First-principles data

O vacancy near the interface of m-HfO$_{2}$(001) on a-SiO$_{2}$, distance to interface 2 = 0.5 Å, in m-HfO$_{2}$ / TASK (remark: one site in one model; the same calculation in HSE06 missed its lab check) / 0/-1 transition energy with respect to the valence-band top of monoclinic HfO$_{2}$: 4.84 eV / -1/-2 transition energy with respect to the valence-band top of monoclinic HfO$_{2}$: 5.47 eV